Simulation summary

PBE run on rhombohedral Ni₂PtPdCo₂Fe₂ [R3m] finished: unit-cell parameter a = 2.640 angstrom, lattice constant c = 50.12 angstrom, density ρ = 10.68 g/cm3, ⟨dNN⟩ = 2.525 angstrom, mean interatomic distance between nickel and its 12 nearest neighbouring atoms = 2.608 angstrom
PBEsol run on TaS₂, 2D sheet finished: unit-cell parameter a = 3.297 angstrom, ⟨dNN⟩ = 2.459 angstrom, vertical distance between the top and bottom atoms = 3.115 angstrom, mean interatomic distance between tantalum and its 6 nearest neighbouring atoms = 2.459 angstrom
r²SCAN run on triclinic InPd₂Sr₂ [P-1], tin at the indium position, 1 in 6 finished: unit-cell parameter a = 6.042 angstrom, lattice parameter b = 6.042 angstrom, lattice constant c = 8.359 angstrom, average distance from the dopant site to its 4 nearest neighbors = 2.753 angstrom, atomic volume change ΔΩ/Ω0 = -0.050 %
r²SCAN run on cubic Au₇Cu [Fm-3m] finished: unit-cell parameter a = 8.153 angstrom
PBEsol run on fluorite-type SrCl2 [Fm-3m], Hg substituting for Sr, 1 in 16 finished: unit-cell parameter a = 6.909 angstrom, average distance from the dopant site to its 8 nearest neighbors = 2.952 angstrom, atomic volume change ΔΩ/Ω0 = 0.059 %
PBE+D3(BJ) run on rhombohedral ZrHf₂S₆ [R-3] finished: unit-cell parameter a = 6.252 angstrom, lattice constant c = 17.23 angstrom
PBEsol run on monoclinic AlInPSb [Cm], under +2.25% of biaxial strain in the (11-20) plane (on the ordered crystal's own axes) finished: unit-cell parameter a = 7.523 angstrom, lattice parameter b = 4.187 angstrom, lattice constant c = 7.124 angstrom
r²SCAN run on CrSiTe₃, silver at the chromium position in a sheet, 1 in 6 finished: unit-cell parameter a = 6.839 angstrom, vertical distance between the top and bottom atoms = 3.598 angstrom, average distance from the dopant site to its 6 nearest neighbors = 2.917 angstrom, areal strain based on area per atom = 0.216 %
PBEsol run on rhombohedral Si₄CGe₃ [R3m] finished: unit-cell parameter a = 3.719 angstrom, lattice constant c = 36.81 angstrom
PBEsol run on trigonal Cd₃SeTe₂ [P3m1] finished: unit-cell parameter a = 4.495 angstrom, lattice constant c = 22.06 angstrom
r²SCAN run on hexagonal Al₆YLa [P-6m2] finished: unit-cell parameter a = 6.529 angstrom, lattice constant c = 4.557 angstrom
r²SCAN run on wurtzite AlN [P63mc], C substituting for N, 12.5% C finished: unit-cell parameter a = 3.142 angstrom, lattice constant c = 4.983 angstrom, average distance from the dopant site to its 4 nearest neighbors = 1.955 angstrom, atomic volume change ΔΩ/Ω0 = 2.278 %
PBEsol run on orthorhombic WCoP [Pnma] finished: unit-cell parameter a = 5.737 angstrom, lattice parameter b = 3.711 angstrom, lattice constant c = 6.684 angstrom, density ρ = 12.78 g/cm3, ⟨dNN⟩ = 2.236 angstrom, shortest nearest-neighbor distance = 2.169 angstrom
PBE run on monoclinic SnGeSi₂O₈ [C2] finished: unit-cell parameter a = 7.288 angstrom, lattice parameter b = 7.268 angstrom, lattice constant c = 7.358 angstrom, density ρ = 3.199 g/cm3, ⟨dNN⟩ = 1.674 angstrom, mean interatomic distance between germanium and its 4 nearest neighbouring atoms = 1.755 angstrom
PBEsol run on VFe2Sn [Fm-3m], Sb substituting for Sn, 12.5% Sb (remark: not the ground state) finished: unit-cell parameter a = 5.922 angstrom, average distance from the dopant site to its 8 nearest neighbors = 2.522 angstrom, atomic volume change ΔΩ/Ω0 = 0.475 %
PBEsol run on trigonal AlGa₅N₆ [P3m1], oxygen at the nitrogen position (site 6 of 6), 16.7% O finished: unit-cell parameter a = 3.183 angstrom, lattice constant c = 15.77 angstrom, average distance from the dopant site to its 4 nearest neighbors = 2.031 angstrom, atomic volume change ΔΩ/Ω0 = 2.809 %